Calculated properties

Calculations on the etch step (*Ge)2(*SiBr)GeBr → (*Ge)2GeBr2 + *Si (Br moving from its neighbour; once the site has reacted with 1 Br2) on bare Si0.5Ge0.5(100), with buckled dimers (p(2×2)) (1.22 nm² surface cell) with HSE06-D3(BJ)//r2SCAN+rVV10 (remark: not checked against measurements; one random arrangement of the alloy; other bonds change too) yield a reaction energy (to the product, at the best site found) of 2.51 eV. With HSE06-D3(BJ)//r2SCAN+rVV10, we obtain for the reaction O-SiH(NMe2)2* + O → O-Si(NMe2)2* + OH (hydrogen abstraction by a radical; following O-H* + SiH(NMe2)3 → O-SiH(NMe2)2* + HNMe2; the grafted Si is bonded to one O of the surface) on hydroxylated α-cristobalite SiO2(101) with 4.9 single silanols per nm² (1.63 nm² surface cell) (remark: not checked against measurements; other bonds change too) an energy change on going from the separated reactants to the separated products of -0.74 eV. With r2SCAN+rVV10, we obtain for the ligand transfer F* + BCl3 → Cl* + BFCl2, which hands Cl to the added Al atom (originally bonded to 5 F; already with 2 Cl in place of as many F) on α-AlF3 (01-12) surface with one additional AlF3 unit on it (1.92 nm² surface cell) (remark: not checked against measurements; other bonds change too) a ΔE_rxn (separated reactants → adsorbed products, before desorption) of 0.04 eV. With RPBE//rev-vdW-DF2, we obtain for the reaction Ir(CO)3* → Ir(CO)2* + CO* on Si-terminated IrSi(011) (axes b < a < c) (remark: this method puts whole depositions too far uphill) a ΔrE for separately adsorbed species of -0.53 eV. Calculations on the reaction Si-H + NH3 → Si-NH2 + H2 of one molecule with one Si-H bond in a-SiCN:H with 21 at.% H (modeled as Si46N32C26H28) (average of 3 typical bonds) with r2SCAN+rVV10 (remark: this method missed its lab check on reaction energies; the glass is a bond-switching model; this glass's gap and easiest reactions may be those of defects) yield a reaction energy ΔE (from the isolated molecule and bare glass, byproduct released as gas, negative if favorable) of -0.01 eV. With r2SCAN+rVV10//rev-vdW-DF2, we obtain for the reaction CH2C(O)O* + O* → CHC(O)O* + OH* on Rh(111) (remark: not checked against measurements; the slab's lower magnetic state isn't used) a ΔrE for separately adsorbed species of 0.63 eV. Calculations on AlO* + * → Al* + O* on Ru(0001), with * a surface site with r2SCAN+rVV10//rev-vdW-DF2 (remark: this method puts whole depositions too far uphill) yield a ΔrE for separately adsorbed species of -0.26 eV. With r2SCAN+rVV10//rev-vdW-DF2, we obtain for the dissociation of SiHF* into SiH* and F* on Si-terminated hexagonal MoSi2(10-11) (remark: not checked against measurements) a ΔrE for separately adsorbed species of -0.22 eV. With RPBE//rev-vdW-DF2, we obtain for the reaction HCOOH* → COOH* + H* on Mo(110) precovered with 10.7 O per nm² (1.12 nm² cell) (remark: not checked against measurements; the layer rearranges into a lower form than its reference; the layer has a lower arrangement that the search missed) a ΔrE for separately adsorbed species of -0.60 eV. Calculations on the elementary step *Si2H6 → *SiH3SiH2 + *H on Si-terminated C54-TiSi2(111) in the presence of 4.4 preadsorbed CH3CH(CH3)O per nm² (surface cell area 1.36 nm²) with RPBE//rev-vdW-DF2 (remark: not checked against measurements; the surface itself rearranges; the layer rearranges into a lower form than its reference; an adsorbed state may be short-lived; the layer rearranges into a higher form than its reference, and a lower one may exist; the layer has a lower arrangement that the search missed; the search may have missed a lower arrangement of the layer) yield a ΔrE for separately adsorbed species of 1.60 eV. Calculations on the CHCHCH* → C2H2* + CH* step on Si-terminated RhSi(011), MnP prototype, with b < a < c with r2SCAN+rVV10//rev-vdW-DF2 (remark: not checked against measurements) yield a ΔrE for separately adsorbed species of 1.19 eV. With rev-vdW-DF2, we obtain for CH3CH_ads → CH3C_ads + H_ads on aluminum-terminated theta-phase CuAl2(001) (remark: not checked against measurements) a ΔrE for separately adsorbed species of 0.38 eV. Calculations on CH3NH* → CH3N* + H* on Cu(111) with optB88-vdW//rev-vdW-DF2 (remark: not checked against measurements) yield a ΔrE for separately adsorbed species of 0.35 eV. Calculations on Ta–ligand bond scission in Ta(CH3CH(CH2)CH3)Br4* giving TaBr4* + CH3CH(CH2)CH3* over Al-terminated Al3Ta(110) with rev-vdW-DF2 (remark: this method puts whole depositions too far uphill) yield a ΔrE for separately adsorbed species of -1.17 eV. Calculations on the reaction Ti(CH3CH(CH3)O)4* + H* → Ti(CH3CH(CH3)O)3* + CH3CH(CH3)OH* on Al-terminated Al3Ti(110) with RPBE//rev-vdW-DF2 (remark: this method puts whole depositions too far uphill) yield a ΔrE for separately adsorbed species of 0.06 eV. Calculations on the reaction Ti(N(CH3)2)2* + H* → Ti(N(CH3)2)* + HN(CH3)2* on N/Ti-terminated TiN(100) with optB88-vdW//rev-vdW-DF2 (remark: this method puts whole depositions too far uphill) yield a ΔrE for separately adsorbed species of 1.16 eV. Calculations on the dissociation of BOC(CH3)(CHC(CH3)(O))* into acac* and B* on Ir(211) (acac: acetylacetonate) with optB88-vdW//rev-vdW-DF2 (remark: not checked against measurements) yield a ΔrE for separately adsorbed species of 0.21 eV. With RPBE//rev-vdW-DF2, we obtain for the decomposition of SiH2I* into SiH2* and I* over Ni/Si-terminated NiSi(010) (lattice constants ordered b < a < c) (remark: not checked against measurements) a ΔrE for separately adsorbed species of -0.76 eV. Calculations on the etch step (*Si)2(*SiBr)SiBr + Br2(g) → (*Si)2SiBr2 + *SiBr2 (Br2 breaking the Si-Si dimer bond) on Si(100)-(2×1) surface with every surface dimer terminated by one Br per atom (1.18 nm² surface cell) with HSE06-D3(BJ)//r2SCAN+rVV10 (remark: not checked against measurements; a ligand bridges two atoms, which the equation doesn't show) yield a reaction energy ΔEr from the isolated reactants to the product of -0.06 eV. Calculations on the reaction O-[C5H13O2Si]* + MoO2Cl2 → O-MoOCl2(O[C5H13O2Si])* at a full inhibitor layer of trimethoxy(propyl)silane (bound by Si(nPr)(OMe)3 + H* → SiC5H13O2* + CH4O; 2.3 per nm²) on hydroxylated m-ZrO2(-111) with 4.5 × 10¹⁴ bridging OH/cm² (1.33 nm² supercell) with rev-vdW-DF2//r2SCAN+rVV10 (remark: not checked against measurements; other bonds change too) yield a ΔEr for forming the adsorbed products from the non-interacting reactants of -0.09 eV. Calculations on the reaction Nb(CH3)* → Nb(CH2)* + H* on Si-terminated NbSi2(10-12) with RPBE//rev-vdW-DF2 (remark: this method puts whole depositions too far uphill) yield a ΔrE for separately adsorbed species of 0.33 eV. With HSE06-D3(BJ)//r2SCAN+rVV10, we obtain for the reaction P (second layer) + Si (top layer) → P (top layer) + Si (second layer) (direct exchange between the top two layers; the two bonded atoms swap places directly, with no adatom or vacancy to help) on clean Si(001)-2x1 with its in-plane lattice constant changed by +1.5% (2.44 nm² surface cell) (remark: not checked against measurements; a bare dimer is flat rather than buckled in some state; its electronic state is in doubt; on this stretched face a flat dimer may be lower) a reaction energy ΔE of -0.70 eV. Calculations on the reaction [C2H5O]* + MoCl5 → Cl* + [C2H5O]MoCl4* at a full inhibitor layer of ethanol (bound by EtOH → C2H5O* + ½ H2; 6.7 per nm²), less one molecule per cell, on clean W(110) (1.48 nm² supercell) with r2SCAN+rVV10 (remark: not checked against measurements; the reference layer relaxed to a lower form) yield a ΔEr for forming the adsorbed products from the non-interacting reactants of -3.78 eV. Calculations on the reaction SiCl2(g) + Cl* → SiCl3* (insertion in a surface bond) at a surface Sn atom next to Ge on chlorine-terminated Ge(001)-2×1 surface (2.56 nm² surface cell) with ωB97M-V//r2SCAN+rVV10 with a CCSD(T) cluster correction (remark: not checked against measurements) yield an overall reaction energy, from the separated reactants to the product of -2.12 eV.